{"formula": "Sb₂S₃", "sg": "P3̄m1, trigonal", "xc": "DFT (LDA)", "G_VRH [GPa]": 19.78, "E_Hill [GPa]": 51.42, "elastic tensor component C11 [GPa]": 99.84, "elastic tensor component C12 [GPa]": 35.07, "elastic tensor component C13 [GPa]": 23.42}